{"compound": "pristine Mo(110)", "system": "reaction MoO2Cl2 → MoO2Cl* + Cl* at a full inhibitor layer of 1,3-dimethylimidazol-2-ylidene (bound by IMe → C5H7N2* + ½ H2; 2.6 per nm²), less one molecule per cell,, in-plane cell area 1.54 nm², pressure of the gas 10 Pa", "method": "transition-state theory on r2SCAN+rVV10", "remark": "not checked against measurements; a structure isn't fully relaxed; from a constrained structure, not a true saddle; its electronic state is in doubt; with estimated vibrations", "log10 of the forward rate per site in s⁻¹, ignoring the reverse reaction (400 °C)": 4.1}
{"compound": "amorphous SiO2 surface with an OH density of 4.1 nm⁻²", "system": "reaction O-H* + IiPr → O* and (IiPr·H)* (IiPr = 1,3-diisopropylimidazol-2-ylidene), in-plane cell area 1.45 nm², pressure of the gas 10 Pa", "method": "transition-state theory on ωB97M-V//r2SCAN+rVV10", "remark": "r2SCAN+rVV10 missed its lab check on sticking probabilities; no saddle was found; one patch of a glass that a learned potential made; the reference surface relaxed to a lower form; the slab has a lower form", "log10 of the forward rate per site in s⁻¹, ignoring the reverse reaction (250 °C)": 4.3}
{"compound": "bare TiN(100)", "system": "reaction SiMe3(OMe) → SiMe3* + OMe* (SiMe3(OMe) = methoxytrimethylsilane), 1.16 nm² cell, gas at 10 Pa", "method": "transition-state theory on rev-vdW-DF2//r2SCAN+rVV10", "remark": "this method missed its lab check on sticking probabilities; a higher saddle may lie on the way; no saddle was found; the path is probably at a poor site", "log10 of the forward rate per site in s⁻¹, ignoring the reverse reaction (250 °C)": 2.8}